Crystal, Space group, Method, Result
Pa2Mo2O11, #25, r2SCAN, formation energy -2.82 eV/atom
CsAu2Tl, Fm-3m, HSE06, calculated Eg 0.00 eV
LiMg2Ni3, #166, PBE, formation energy -0.16 eV/atom
Sr2PI, #166, DD-RSH-CAM with spin-orbit coupling, calculated Eg 2.84 eV